| Compound | Space group | Case | Functional | Remark | Result |
|---|---|---|---|---|---|
| Ta5N6 | P63/mcm | Zn on N's site | RPBE on r²SCAN geometries | not checked against measurements | dissolution energy of Zn with bulk Zn and N2 as reference states 3.47 eV |
| amorphous In-Ga-O with In:Ga = 1:2 | - | O atom (bonded to 3 Ga; 3.18 Å from the defect) at an O vacancy (charge 0; the missing O was bonded to 2 In and 1 Ga; nearest metals Ga at 1.4 Å, In at 2.1 Å, In at 2.5 Å, Ga at 2.9 Å and Ga at 3.3 Å) | LAK on r²SCAN geometries | such values missed their lab check; a learned potential made the glass | nuclear quadrupole coupling constant C_Q of ¹⁷O 5.49 MHz |
| Ru | P63/mmc | ordered alloy with Si on 1 of 16 Ru sites, neutral Ru15Si cell of symmetry P-6m2, in tension along [0001], other stresses relaxed | DFT-r2SCAN | run without spin, though a magnetic state lies lower at the highest stress | tensile stress (true) at 1% extension 5.07 GPa; tensile stress (true) at 2.5% extension 12.2 GPa; tensile stress (true) at 5% extension 22.3 GPa; tensile stress (true) at 7.5% extension 30.5 GPa; tensile stress (true) at 8.8% extension 33.6 GPa; tensile stress (true) at 10% extension 36.1 GPa |
| α-cristobalite SiO2(101) with 4.9 single silanols per nm² | - | band of the skeletal bend at Mo bonded to three N and O (mixed with the skeletal bend at N bonded to two C and Mo; 2 modes per cell) at the reacting site before the step O-Mo(NMe2)3* → O-MoH(NMe2)2* + MeN=CH2 (earlier: Mo(NMe2)4 binds at O-H and loses NMe2 as HNMe2), 1.6 nm² cell | DFT-PBEsol | not checked against measurements; less sure, as it couples to atoms that were held | IR intensity per cell from the dynamic dipole normal to the surface 6.3 km/mol |
| solid Sr(C14H23)2(thf) (C14H23 has SMILES CC(C)c1cc(C(C)C)c(C(C)C)[cH-]1) | - | molecular crystal, space group C2/c, 2 formula units per primitive cell | PBE0-D4//rev-vdW-DF2 | the same calculation in rev-vdW-DF2 missed its lab check on differences between like compounds | enthalpy of sublimation at 298 K 145.9 kJ/mol |
| subsurface interstitial F under the Si-terminated ZrSi2(021) surface | - | axes c < a < b, the most weakly bound atom of an adsorbed layer of 9.8 F atoms/nm² (6 per cell), with the others left on the surface, most stable site 2.58 to 5.16 Å deep | rev-vdW-DF2 | - | largest F-induced displacement of a host atom (all F atoms in the cell combined) 0.91 Å; host deformation energy E_def (per cell, all F atoms combined) 3.91 eV |
| pristine (110) surface of rutile TiO2 | - | ordered monolayer of the carboxylic acid C11H5F17O2 (R-COOH → RCOO* + H*, R = 1H,1H,2H,2H-perfluorodecyl, H* on a surface anion), 3.49 molecules per nm², 2 per cell | optB88-vdW on rev-vdW-DF2 geometries | not checked against measurements; sensitive to the slab's thickness; protons moved, so the layer isn't quite the equation's product | reaction energy per molecule relative to the uncoated surface and gas-phase molecules (negative = favorable) -2.77 eV |
| H-capped 4H-SiC(000-1) with 6.1 H per nm² swapped for I (one H on every top C before exchange) | - | 0.98 nm² cell | r²SCAN+rVV10 | on the hexagonally stacked one of this polytype's two terraces | mean Bader charge of added I bonded to 1 C 0.04 e; ⟨d(I–C)⟩ for added I bonded to 1 C 2.202 Å |
| 2×1-reconstructed clean Si(001) surface at +3.0% biaxial in-plane strain | - | reaction Bi (second layer) + Si (top layer) → Bi (top layer) + Si (second layer) (direct exchange between the top two layers; the two bonded atoms swap places directly, with no adatom or vacancy to help), 2.51 nm² cell | rev-vdW-DF2//r²SCAN+rVV10 | not checked against measurements; a bare dimer is flat rather than buckled in some state; its electronic state is in doubt; on this stretched face a flat dimer may be lower | transition-state energy relative to an intermediate 0.59 eV; reverse barrier 1.62 eV |
| LiF(100) slab | - | ligand transfer F* + BCl3 → Cl* + BFCl2, which hands Cl to a top Li atom (originally bonded to 5 F), 1.18 nm² cell | r²SCAN+rVV10 | the saddle may be that of another motion | difference in zero-point energy between the transition state and the adsorbed state (TS minus adsorbed) 0.01 eV; zero-point energy correction to the transition-state energy, relative to the separated reactants 0.04 eV |
| Si0.5Ge0.5(100)(2×1) with two H per dimer (one on each atom) | - | etch step H2O2(g) → H2O (near the surface, with no covalent bond to it) + O (on the site's neighbour Ge and a further Ge), with the surface's Ge-Ge parted (the first reaction of H2O2 near the Si-Ge back bond of (*Ge)(*GeH)(*Si)SiH), near the site: one Ge that starts bonded to Si at 2.40, Ge at 2.43, Ge at 2.45 and Ge at 2.45 Å, 1.22 nm² cell | HSE06-D3(BJ)//r²SCAN+rVV10 | not checked against measurements; one random arrangement of the alloy | E_ads of the reactant (negative if bound) -0.28 eV |
| In-Ga-Zn oxide (amorphous, 3:1:1 metal atomic ratio) | - | O atom (bonded to 1 In, 1 Ga and 1 Zn; 3.74 Å from the defect) at an O vacancy with one H 2.7 Å away (charge -1; as H on metal; the missing O was bonded to 2 In and 1 Ga; the metals nearest to the vacant site are In at 1.5 Å, Ga at 1.7 Å, In at 2.9 Å, Zn at 3.2 Å and In at 3.3 Å) | HSE06 on r²SCAN geometries | such values missed their lab check; a learned potential made the glass; metals trap two of the electrons, and in HSE06 such forms are almost never as stable as charge +1; includes a lasting rearrangement of the glass | nuclear quadrupole coupling constant C_Q of ¹⁷O 5.48 MHz |